Computed values

- amorphous In-Ga-O with In:Ga = 2:1, In atom (bonded to 6 O; 3.99 Å from the defect) at interstitial H (charge +1; as a hydroxyl; nearest metals In at 2.3 Å, In at 2.5 Å, In at 2.8 Å, In at 2.8 Å and In at 2.8 Å): r2SCAN (remark: such values missed their lab check, which had only other elements; a learned potential made the glass) quadrupole coupling C_Q of ¹¹⁵In 190 MHz, field-gradient asymmetry η 0.71